Computed values

Q: What does r²SCAN ΔSCF on r²SCAN+rVV10 geometries give for an I atom (in H2ISi; bonded to Si) of reacted SiH2I2 (split into FH2ISi (with F from the slab, with no bond to the surface) and I (on Si)) on Si(100)-(2×1), with one F on each dimer atom (coverage 0.85 per nm²) (remark: not checked against measurements; other products may be lower)?
A: The ΔBE(I 3d5/2) vs. I bonded to Si in SiH₂I₂(g) is -0.63 eV, the I 3d5/2 binding-energy shift excluding final-state relaxation, relative to I bound to Si in gaseous SiH₂I₂ is 0.46 eV and the core-hole screening part of the I 3d5/2 CLS relative to I bonded to Si in an isolated SiH₂I₂ molecule is -1.09 eV.

Q: What does HSE06 ΔSCF on r²SCAN+rVV10 geometries give for an I atom (bonded to 3 La of the surface) of reacted SiH2I2 (split into H2ISi (on La and O) and I (on La)) on adsorbate-free hexagonal La₂O₃(0001) (coverage 0.83 × 10¹⁴ cm⁻²) (remark: not checked against measurements; other products may be lower; a little less sure, as it converged slowly)?
A: The ΔBE(I 3d5/2) vs. I bonded to Si in SiH₂I₂(g) is -3.15 eV.

Q: What does r²SCAN ΔSCF on r²SCAN+rVV10 geometries give for an I atom (bonded to Ti, and to Si of the surface) of intact adsorbed TiI4 on clean (010) face of orthorhombic NiSi (Pnma, shortest axis b) (coverage 0.89 × 10¹⁴ cm⁻²) (remark: not checked against measurements; the thin slab distorts; the surface is metastable, as it has a lower form; partly dissociated, with a bond stretched by over 18%; at best metastable, as a reacted form is lower)?
A: The core-level I 3d5/2 binding-energy shift (relative to I bonded to Ti in gaseous titanium tetraiodide, after adding the adsorbate-free surface's work function) is -2.25 eV, the initial-state part of the I 3d5/2 shift (relative to I bonded to Ti in gaseous titanium tetraiodide, after adding the adsorbate-free surface's work function) is 0.14 eV and the final-state (screening) part of the I 3d5/2 shift (relative to I bonded to Ti in gaseous titanium tetraiodide, after adding the adsorbate-free surface's work function) is -2.39 eV.

Q: What does HSE06 ΔSCF on r²SCAN+rVV10 geometries give for an I atom (in H2ISi; bonded to Si) of reacted SiH2I2 (split into H2ISi (on O) and I (on In)) on clean bixbyite In₂O₃(111) surface (coverage 0.56 × 10¹⁴ cm⁻²) (remark: not checked against measurements; other products may be lower)?
A: The ΔBE(I 3d5/2) vs. I bonded to Si in SiH₂I₂(g) is -0.47 eV.

Q: What does PBEsol ΔSCF on r²SCAN+rVV10 geometries give for an I atom (in I2Si; bonded to Si) of reacted SiI4 (split into I2Si (on Co and Si) and 2 × I (on Co and Si)) on clean Si-Co-Si trilayer-terminated CoSi₂(111) (coverage 0.91 × 10¹⁴ cm⁻²) (remark: not checked against measurements; other products may be lower)?
A: The I 3d5/2 binding energy shift relative to I bonded to Si in gas-phase SiI₄ (work function of the adsorbate-free surface added) is -1.54 eV.